Simulation summary

crystal & system & theory & remark & result \\
\hline
Si0.5Ge0.5(100)-(2×1), with one Cl on each dimer atom & one impact of a neutral 50 eV Kr atom, incident along the normal, on a line that passes 0.53 Å from Cl 2.0 Å above the top and 1.22 Å from Ge at the top, slab at 0 K & r2SCAN molecular dynamics & not checked against measurements; the slab is thin for this impact; a longer run might end differently; one trajectory, not a mean & number of the slab's bonds left broken between the atoms that remain, after relaxing 6; new-bond count of the slab between retained atoms, after relaxing 11 \\
diffusion of the interstitial O along the Σ7 (321)[-111] symmetric tilt grain boundary in CsCl-type NiAl & - & r2SCAN meta-GGA & not checked against measurements; some host atoms leave their sites in the lowest form & migration barrier E_m, [-111] direction 0.48 eV; migration barrier E_m, [1-45] direction 1.54 eV; lowest-direction migration energy relative to bulk 0.42 eV; migration barrier in the easiest direction minus the bulk's, plus the segregation energy -1.13 eV \\